| formula | case | method | remark | result |
|---|---|---|---|---|
| (101) face of α-cristobalite (SiO2) bearing 4.9 single silanols (≡Si–OH) per square nanometre | reaction O-Si(OEt)3* + N2H4 → O-Si(OEt)2(NHNH2)* + EtOH (co-reactant's ligand exchange; following O-H* + Si(OEt)4 → O-Si(OEt)3* + EtOH; the grafted Si is bonded to one O of the surface), 1.63 nm² cell | rev-vdW-DF2//r²SCAN+rVV10 | r2SCAN+rVV10 missed its lab check on barriers; a higher saddle may lie on the way | energy barrier relative to the adsorbed reactants 1.25 eV; barrier height measured from the separated reactants 0.38 eV; E(TS) − E(adsorbed products) 0.47 eV; overall barrier Eb (biggest climb from any state to a downstream state, up to and including desorption) 1.38 eV |
| amorphous In-Zn oxide (In:Zn = 5:1) | In atom (bonded to 5 O; 3.76 Å from the defect) at an O vacancy (charge 0; the missing O was bonded to 4 In; nearest metals In at 1.9 Å, In at 2.3 Å, In at 2.5 Å, In at 2.7 Å and Zn at 3.1 Å) | HSE06 on r²SCAN geometries | such values missed their lab check, which had only other elements; a learned potential made the glass; it may ionize in a larger cell | C_Q (e²qQ/h) of ¹¹⁵In -124 MHz |